Simulation summary

When gaseous Ni(CNMe) (name: (methyl isocyanide)nickel) is calculated with B2GP-PLYP-D3(BJ)//ωB97X-D3(BJ) (remark: not checked against measurements; the double hybrid and the other functionals disagree), the vertical ionization energy is 7.27 eV, the adiabatic electron affinity (EA_a) is -1.29 eV and the anion vertical detachment energy is -1.20 eV.
When a Ga atom (bonded to 5 O; 3.78 Å from the defect) at an O vacancy holding one H (charge +1; as H on metal; the missing O was bonded to 2 In and 2 Ga; nearest metals Ga at 1.9 Å, In at 2.2 Å, Ga at 2.6 Å, In at 2.8 Å and In at 3.5 Å) in amorphous InGaZnO4 (cooled at 270 K/ps) is calculated with r2SCAN (remark: not checked against measurements; a learned potential made the glass; without the cell's charged background, about 0.2 eV higher per unit of positive charge; with the core hole its sign may differ), the initial-state ΔBE(Ga 1s) vs. the Ga mean in the defect-free film is -0.14 eV and the ΔEB(Ga 1s, initial state) with respect to the same site in the defect-free cell is -0.28 eV.